Within the Bethe-Salpeter equation for an X-ray absorption spectrum (on r²SCAN's bands), AgBF4 (Pnma, orthorhombic) (remark: at one of F's 3 sites) is found to have a BSE absorption cross-section at the first F K-edge peak of 0.85 Mb.
Sc3Zr2N4 (C2/m) (spin-orbit: if heavy) was studied in DFT (r2SCAN), where its phonon-limited resistivity at room temperature along the most conductive direction (r2SCAN, with any spin-orbit correction) equals 19.31 μΩ cm, its maximum-to-minimum directional resistivity ratio from r2SCAN with any spin-orbit coupling correction equals 1.40, its phonon-limited resistivity at 77 K from the Ziman formula (r2SCAN, including any spin-orbit correction) equals 1.27 μΩ cm, its phonon-limited TCR at room temperature (r2SCAN, including any SOC correction) equals 0.473 % per K, its Drude relaxation time at room temperature (r2SCAN, with any spin-orbit correction) equals 12.8 fs and its r2SCAN plasma frequency equals 4.05 eV.
Within r²SCAN+rVV10, half-Heusler SnPdTi (F-43m, cubic) is found to have a highest principal lattice thermal conductivity (LTC) at room temperature from an r2SCAN phonon BTE calculation of 15.60 W/(m K).
Tl4ZnSr5 (P4/mmm, tetragonal) was studied in DFT (r2SCAN), where its D_calc equals 6.69 g/cm3, its decomposition energy (negative if stable) equals 17 meV atom⁻¹, its energy of cohesion equals 2.32 eV atom⁻¹ and its DOS at the Fermi level equals 0.55 per eV per atom.